First-principles data

[HSE06] orthorhombic NH4MgPO4·6H2O [Pmn21, no. 31], oxygen-site vacancy (V(O)) (remark: further charges may be stable): charge-state transition level (+2/0) referenced to the VBM = 2.53 eV, charge-state transition level (+2/0) under the CBM = 4.19 eV
[r²SCAN] Ba8SrMg2 [C2/m], (40-3) surface, ending in Ba2Mg over 2 Ba: tensile surface stress τ averaged over in-plane directions = 0.2 N/m
[r²SCAN] MnFe6Ga6 [Immm], dilute S solute (remark: it replaces Ga; with a chemical potential of -0.14 eV for the replaced atom): solution energy referenced to the solute's elemental chemical potential = -0.51 eV
[r²SCAN] cubic Ho4NiGa12(111) slab [Im-3m, no. 229], 3 Ga termination above Ho4Ga6: WF = 4.19 eV
[r2SCAN with HSE06 band edges] monoclinic Ca3Ga2P4 [C2/c, no. 15], antisite calcium on the gallium sublattice (Ca(Ga)), at the defect's most favorable μ limit: defect formation energy at mid-gap = 1.17 eV
[r²SCAN] perovskite YGaO3(110) slab [Pnma, no. 62], O termination above a half layer of O and Y: E − E_VBM of occupied surface states = 0.64 eV, unoccupied surface-state position below the conduction band edge = 0.36 eV, tensile surface stress τ averaged over in-plane directions = -0.2 N/m
[HSE06] wurtzite AlN [P63mc], Hf on Al's site next to Sc on Al's site (remark: shallow levels aren't counted): q_max (most positive stable charge) = 1 e, lowest stable charge state = -1 e
[HSE06] hexagonal Y3CuSiS7 [P63, no. 173], yttrium-site vacancy (V(Y)): charge-state transition level (+3/+1) referenced to the VBM = 0.15 eV, charge-state transition level (+3/+1) under the CBM = 2.60 eV, charge-state transition level (+1/−2) referenced to the VBM = 0.75 eV, charge-state transition level (+1/−2) under the CBM = 2.00 eV, charge-state transition level (−2/−3) referenced to the VBM = 1.17 eV, charge-state transition level (−2/−3) under the CBM = 1.58 eV
[HSE06] zinc-blende Si0.5Ge0.5, silicon-site vacancy paired with boron replacing silicon (V(Si)–B(Si)), alloy with ordered site occupancy (remark: B_Si–v_Si(-3) can rearrange into a lower defect; B_Si–v_Si can rearrange into a lower defect; B_Si(-1) can rearrange into a lower defect): association energy (energy cost of separating the pair) for Fermi energy at the conduction band edge = -0.46 eV
[r²SCAN] triclinic Rb2Li2GeO4(101) slab [P-1, no. 2], Li termination above 2 Rb: tensile surface stress τ averaged over in-plane directions = 0.5 N/m
[r2SCAN+rVV10] orthorhombic Sc2S2BrCl [Pmm2, no. 25]: layer strain upon isolation from the bulk = -0.2 %, stacking period per layer in the parent crystal = 7.65 Å, minimum interatomic separation between neighbouring layers = 3.75 Å
[r2SCAN with HSE06 band edges] Cu2HgSnSe3S [Cm], Se vacancy, site 4b at 0.14 0.24 0.77, in the growth that favours it most: defect formation energy at mid-gap = 0.81 eV